CaY4Pt5 (space group No. 123) was studied in r2SCAN, where its width of hyperbolic range equals 0.00 eV and its mean interband ε2 from 800 to 2500 nm equals 9.2.
Within r2SCAN, Zr6Rh5Cu (space group No. 71) is found to have a width of hyperbolic range of 0.00 eV and a mean interband ε2 from 800 to 2500 nm of 37.
Within r2SCAN, NiIr2Ge3 (space group R-3c) is found to have a width of hyperbolic range of 0.00 eV and a mean interband ε2 from 800 to 2500 nm of 29.
Within r2SCAN, LaNiRhIn (space group No. 51) is found to have a width of hyperbolic range of 0.00 eV and a mean interband ε2 from 800 to 2500 nm of 36.
KLiSn (space group No. 139) was studied in r2SCAN, where its width of hyperbolic range equals 1.15 eV and its mean interband ε2 from 800 to 2500 nm equals 0.59.
Within r2SCAN, Sr3Pt4Ga2 (space group No. 12) is found to have a width of hyperbolic range of 0.00 eV and a mean interband ε2 from 800 to 2500 nm of 31.
LaAg2In2 (space group No. 139) was studied in r2SCAN, where its width of hyperbolic range equals 0.00 eV and its mean interband ε2 from 800 to 2500 nm equals 27.
Within r2SCAN, Ca3Ni7Ga2 (space group No. 166) is found to have a width of hyperbolic range of 0.00 eV and a mean interband ε2 from 800 to 2500 nm of 50.
TiNi2B4 (space group No. 71) was studied in r2SCAN, where its width of hyperbolic range equals 0.00 eV and its mean interband ε2 from 800 to 2500 nm equals 30.
Within r2SCAN, Pd5Te7 (space group C2/m) is found to have a width of hyperbolic range of 0.00 eV and a mean interband ε2 from 800 to 2500 nm of 57.
Ag4ZnSn (space group No. 123) was studied in r2SCAN, where its width of hyperbolic range equals 0.00 eV and its mean interband ε2 from 800 to 2500 nm equals 36.
Ca2Zn16Al (space group No. 160) was studied in r2SCAN, where its width of hyperbolic range equals 0.00 eV and its mean interband ε2 from 800 to 2500 nm equals 59.
BaLaPt2Zn2 (space group P-3m1) was studied in r2SCAN, where its width of hyperbolic range equals 0.00 eV and its mean interband ε2 from 800 to 2500 nm equals 27.
La6Zn5Ga (space group No. 65) was studied in r2SCAN, where its width of hyperbolic range equals 0.00 eV and its mean interband ε2 from 800 to 2500 nm equals 32.
Within r2SCAN, MgAg6Ga8 (space group R-3) is found to have a width of hyperbolic range of 0.00 eV and a mean interband ε2 from 800 to 2500 nm of 68.
Within r2SCAN, Fe3Co (space group No. 65) is found to have a width of hyperbolic range of 0.00 eV and a mean interband ε2 from 800 to 2500 nm of 21.
Hf4PdZn3 (space group No. 123) was studied in r2SCAN, where its width of hyperbolic range equals 0.00 eV and its mean interband ε2 from 800 to 2500 nm equals 36.
LaPt2Zn4 (space group No. 136) was studied in r2SCAN, where its width of hyperbolic range equals 0.00 eV and its mean interband ε2 from 800 to 2500 nm equals 36.
Mg2Pt5Au (space group No. 55) was studied in r2SCAN, where its width of hyperbolic range equals 0.00 eV and its mean interband ε2 from 800 to 2500 nm equals 38.
MgAl (space group Cmcm) was studied in r2SCAN, where its width of hyperbolic range equals 0.00 eV and its mean interband ε2 from 800 to 2500 nm equals 55.
Within r2SCAN, CaIr2SiAs (space group No. 129) is found to have a width of hyperbolic range of 0.00 eV and a mean interband ε2 from 800 to 2500 nm of 25.
Within r2SCAN, CaMg5Zn2 (space group Immm) is found to have a width of hyperbolic range of 0.00 eV and a mean interband ε2 from 800 to 2500 nm of 41.
SrMg9Pt2 (space group No. 141) was studied in r2SCAN, where its width of hyperbolic range equals 0.00 eV and its mean interband ε2 from 800 to 2500 nm equals 50.
Zr2Ir3Ga (space group No. 194) was studied in r2SCAN, where its width of hyperbolic range equals 0.00 eV and its mean interband ε2 from 800 to 2500 nm equals 47.
Within r2SCAN, Pd7InAs2Te2 (space group No. 139) is found to have a width of hyperbolic range of 0.00 eV and a mean interband ε2 from 800 to 2500 nm of 43.
Y2MgRu3 (space group No. 194) was studied in r2SCAN, where its width of hyperbolic range equals 0.00 eV and its mean interband ε2 from 800 to 2500 nm equals 42.
Hf2NbPt (space group No. 123) was studied in r2SCAN, where its width of hyperbolic range equals 0.00 eV and its mean interband ε2 from 800 to 2500 nm equals 43.
Within r2SCAN, Yb2PdGe6 (space group No. 38) is found to have a width of hyperbolic range of 0.00 eV and a mean interband ε2 from 800 to 2500 nm of 49.
Within r2SCAN, SrPdAuIn2 (space group No. 129) is found to have a width of hyperbolic range of 0.00 eV and a mean interband ε2 from 800 to 2500 nm of 41.
Within r2SCAN, Cu6GaGe (space group No. 25) is found to have a width of hyperbolic range of 0.00 eV and a mean interband ε2 from 800 to 2500 nm of 31.
LaTe2S (space group Cmcm) was studied in r2SCAN+rVV10, where its width of hyperbolic range equals 2.14 eV and its mean interband ε2 from 800 to 2500 nm equals 9.5.
Pt2SnSb (space group No. 187) was studied in r2SCAN, where its width of hyperbolic range equals 0.00 eV and its mean interband ε2 from 800 to 2500 nm equals 34.